First-principles data

We ran HSE06-D3(BJ)//r²SCAN+rVV10 on octylphosphonic acid adsorbed on amorphous HfO2 surface with an OH density of 6.7 nm⁻² (in-plane cell area 2.39 nm²) (remark: not checked against measurements; one patch of a glass that a learned potential made) and found that its molecular adsorption energy (negative if bound) is -2.52 eV.

We ran rev-vdW-DF2//r²SCAN+rVV10 on bis(ethylcyclopentadienyl)ruthenium adsorbed on a full inhibitor layer of butyltrihydroxysilane (bound by Si(nBu)(OH)3 → SiC4H11O3* + ½ H2; 5.1 per nm²), less one molecule per cell, on clean (0001) facet of Ru (in-plane cell area 1.57 nm²) (remark: not checked against measurements; the reference layer relaxed to a lower form) and found that its molecular adsorption energy (negative if bound) is -0.53 eV.

When Mo(CO)6 adsorbed on a full inhibitor layer of octylphosphonic acid (bound by OctPO3H2 → PC8H18O3* + ½ H2; 5.0 per nm²), less one molecule per cell, on bare TiN(100) (1.78 nm² cell) is calculated with r²SCAN+rVV10 (remark: not checked against measurements), the molecular adsorption energy (negative if bound) is -0.59 eV.

We ran optB88-vdW//r²SCAN+rVV10 on HfCl4 adsorbed on a full inhibitor layer of phenylphosphonic acid (bound by PhPO3H2 + OH* → PC6H6O3* + H2O; 3.4 per nm²), less one molecule per cell, on amorphous SiO2 surface with an OH density of 4.1 nm⁻² (in-plane cell area 1.45 nm²) (remark: not checked against measurements; one patch of a glass that a learned potential made; the slab has a lower form) and found that its molecular adsorption energy (negative if bound) is -1.96 eV.

We ran rev-vdW-DF2//r²SCAN+rVV10 on tricarbonyl(trimethylenemethane)ruthenium adsorbed on Si(100)-(2×1):OH,H (one pair per dimer, OH confined to one side of the dimer row) (in-plane cell area 1.18 nm²) (remark: not checked against measurements) and found that its molecular adsorption energy (negative if bound) is -0.51 eV.

We ran rev-vdW-DF2//r²SCAN+rVV10 on bis(hexafluoroacetylacetonato)copper adsorbed on a full inhibitor layer of butanethiol (bound by BuSH → C4H9S* + ½ H2; 6.1 per nm²) on bare Cu(111) (1.48 nm² cell) (remark: not checked against measurements) and found that its molecular adsorption energy (negative if bound) is -1.08 eV.

We ran optB88-vdW//r²SCAN+rVV10 on MoCl5 adsorbed on a full inhibitor layer of octylphosphonic acid (bound by OctPO3H2 → OctPO3H2*; 4.5 per nm²), less one molecule per cell, on amorphous Al2O3 surface with an OH density of 7.2 nm⁻² (in-plane cell area 1.11 nm²) (remark: not checked against measurements; one patch of a glass that a learned potential made; the reference layer relaxed to a lower form; the slab has a lower form) and found that its molecular adsorption energy (negative if bound) is -1.27 eV.

When tetrakis(dimethylamido)hafnium adsorbed on a full inhibitor layer of acetone (bound by acetone → C3H5O* + ½ H2; 4.7 per nm²) on bare W(110) (1.48 nm² cell) is calculated with r²SCAN+rVV10 (remark: not checked against measurements), the molecular adsorption energy (negative if bound) is -0.80 eV.

We ran optB88-vdW//r²SCAN+rVV10 on tetrakis(dimethylamido)hafnium adsorbed on a full inhibitor layer of 3-hexyne (bound by hexyne → C6H9* + ½ H2; 3.2 per nm²) on bare TaN(100), cubic phase, distorted (in-plane cell area 1.54 nm²) (remark: not checked against measurements; its electronic state is in doubt; the ideal slab's distortion is peculiar to this cell) and found that its molecular adsorption energy (negative if bound) is -1.01 eV.

We ran r²SCAN+rVV10 on Si(NCO)4 adsorbed on a full inhibitor layer of butanethiol (bound by BuSH → C4H9S* + ½ H2; 5.9 per nm²), less one molecule per cell, on clean (110) facet of Mo (in-plane cell area 1.54 nm²) (remark: not checked against measurements) and found that its molecular adsorption energy (negative if bound) is -0.49 eV.